DFT results

According to HISS+SOC, K2CsCl3 (P-3m1, trigonal) has a calculated energy band gap of 6.88 eV.
According to r2SCAN meta-GGA, SnSc4SiO4 (Cmmm, orthorhombic) has a calculated energy band gap of 0.00 eV.
At the DFT (PBEsol) level, TiZrPSe2 (P2/m, monoclinic) shows a calculated energy band gap of 0.00 eV.
At the r2SCAN meta-GGA level, Zr2IClBr4 (Pm, monoclinic) shows a calculated energy band gap of 0.33 eV.
At the r2SCAN meta-GGA level, Mn2HgSeTe2 (Cm) (remark: not the ground state) shows a calculated energy band gap of 0.48 eV.
According to HSE06 hybrid DFT, HfSnSe2Te2 (C2/m) has a calculated energy band gap of 0.00 eV.
According to r²SCAN+D4, Li5H4F (C2/m, monoclinic) has a calculated energy band gap of 4.75 eV.
According to HSE06 hybrid DFT, Bi2S2Se (Immm) has a calculated energy band gap of 1.23 eV.
At the rVV10 level, L12 AgPt3 (Pm-3m, cubic) (+1.6% strain along the [001] axis, no transverse cell relaxation) shows a calculated energy band gap of 0.00 eV.
At the evGW@r²SCAN level, TlGa3O4Cl4 (Fmm2) shows a calculated energy band gap of 4.72 eV.
According to MS2, GaInHf2 (P4/mmm, tetragonal) has a calculated energy band gap of 0.00 eV.
At the HSE06 hybrid DFT level, ZnSr2O3 (Immm, orthorhombic) (at the lattice parameters of Ca2ZnO3) shows a calculated energy band gap of 4.72 eV.
According to DFT (PBEsol), Cd2SrRb2S4 (C2/m, monoclinic) (biaxial ε_∥ = +1%, (001) plane) has a calculated energy band gap of 1.63 eV.
According to HISS, PbTi10Si (C2/m, monoclinic) has a calculated energy band gap of 0.00 eV.
According to Hartree-Fock, GaCuI4 (C2, monoclinic) has a calculated energy band gap of 9.91 eV.
At the TASK level, PbLaRbF6 (P3, trigonal) (at the lattice parameters of CsLaPbF6) shows a calculated energy band gap of 6.95 eV.